Q: What does HSE06 give for arsenic on the niobium site (As_Nb) in A15 triniobium aluminide (Pm-3n, No. 223) (1/24 substitution)?
A: The substitution energy is -1.09 eV.

Q: What does LDA give for Cu3AsS2Se2 (Fmm2, No. 42)?
A: The mean density of states in a window of roughly ±0.4 eV centred on E_F is 0.332 states/eV per atom.

Task: estimate the TM result for a neutral nickel-site vacancy (V_Ni) in Cu5Ag2Ni (Pmmm, No. 47) (32-atom supercell, referenced to the pure elements) (remark: doubtful: it includes the strain energy of another functional's geometry).
Answer: formation energy 1.53 eV

Task: estimate the PBEsol result for lead on the aluminum site (Pb_Al) in Al2InScN4 (C2/m, No. 12) (1/8 substitution) (remark: doubtful).
Answer: net spin magnetization integrated over the cell 0.167 μB and maximum spin magnetic moment on a single atom 0.030 μB

Q: What does SCAN+rVV10 give for the (11-20) MoV6 surface (R-3, No. 148) (16.7 Å thick)?
A: The theoretical band gap E_g is 0.00 eV.

Task: estimate the HSE06 result for thallium on the tin site (Tl_Sn) in SnCuScSe2Te (Cmcm, No. 63) (1/6 substitution).
Answer: mean density of states in a window of roughly ±0.4 eV centred on E_F 0.125 states/eV per atom

Q: What does PBEsol give for MgBeSnPbAs4 (I-4)?
A: The G_H is 26.58 GPa, the Hill-averaged Young's modulus is 68.81 GPa, the elastic stiffness constant C11 is 75.46 GPa, the elastic stiffness constant C12 is 45.58 GPa, the elastic stiffness constant C13 is 43.32 GPa and the elastic stiffness constant C33 is 87.82 GPa.

Task: estimate the r2SCAN+D3(BJ)-ATM+SOC result for gold on the silver site (Au_Ag) (next to 10 Ag and 2 Pd) in Ag7Pd2 (P-31m, No. 162) (1/21 substitution) (remark: doubtful).
Answer: mean density of states in a window of roughly ±0.4 eV centred on E_F 0.335 states/eV per atom